DFT results

We ran LDA on CeP (space group Fm-3m) (remark: doubtful) and found that its electronic density of states near the Fermi level (within about 0.2 eV) is 2.655 states/eV per atom and its spin polarization P close to the Fermi level is 95.48 %.

When ordered SnPbS₀.₅Se₁.₅ (space group Pm, #6) (at 2 GPa) is calculated with LDA, the computed Eg (direct) is 0.576 eV.

We ran GFN1-xTB (tight binding) on ordered Ge₀.₇₅Sn₀.₂₅ (space group P4̄m2, #115) and found that its lowest optical-branch frequency at the BZ center (negative for an imaginary mode) is 28.94 1/cm.

When ThCd₂ (space group P6/mmm, #191) is calculated with PBEsol, the computed band gap Eg is 0.0 eV.